Calculated properties

When hurlbutite (CaBe₂(PO₄)₂) is calculated with DFT (r2SCAN), the Pugh's ratio B/G is 1.70, the longitudinal wave speed c_L is 7.59 km s⁻¹, the transverse sound velocity is 4.36 km s⁻¹, the average acoustic velocity is 4.84 km s⁻¹, the θ_Debye is 649 K and the κ_ph,min is 1.8 W/(m·K).
When ZnAl2S4 (space group I-42m) is calculated with DFT (r2SCAN), the second-order elastic constant C11 is 80.8 GPa, the second-order elastic constant C12 is 51.4 GPa, the second-order elastic constant C13 is 35.2 GPa, the second-order elastic constant C33 is 76.5 GPa, the second-order elastic constant C44 is 39.0 GPa and the second-order elastic constant C66 is 57.4 GPa.
When Dy₂OS₂ (space group Pnma) is calculated with r2SCAN shifted to the HSE06 gap, the refractive index in the long-wavelength limit is 2.34, the high-frequency dielectric constant is 5.47, the refractive index at 589 nm is 2.44, the long-wavelength Δn is 0.126, the optical anisotropy Δn (589 nm) is 0.154 and the V-number is 18.
We ran r2SCAN+U on NaCeCdCl₆ (space group P-31c) and found that its magnetisation μ_0M is 0.046 T.